Task: estimate the r2SCAN+rVV10 result for an unsupported 5-cation-layer (011) slab cleaved from ferroelectric o-HfO2 (Pca21) (uncapped clean surfaces, c-axis polar) (remark: not checked against measurements; the k-mesh can miss a band edge).
Answer: EA (bulk band edge, positive polar face) 0.60 eV and depth of the bulk conduction band minimum below the vacuum level of the negative polar face 2.15 eV

Q: What does one-shot HSE06 on r2SCAN+rVV10 orbitals and geometries give for an unsupported 5-cation-layer (111) slab cleaved from ferroelectric o-Hf0.5Zr0.5O2 (Pca21) (polar axis: c, ordering: alternate Hf and Zr planes, adsorbate loading per face: 4 H2O per 45 Å²) (remark: not checked against measurements; some molecules are loosely bound and turn easily; sensitive to the arrangement of H; the k-mesh can miss a band edge)?
A: The EA (bulk band edge, positive polar face) is 0.13 eV and the depth of the bulk conduction band minimum below the vacuum level of the negative polar face is 1.58 eV.

Q: What does r2SCAN+rVV10 give for a free-standing (111) film of 10 cation layers cut from monoclinic (P21/c) ZrO2 (bare) (remark: not checked against measurements; the k-mesh can miss a band edge)?
A: The E_vac − E_CBM(bulk) averaged over both faces is 3.10 eV.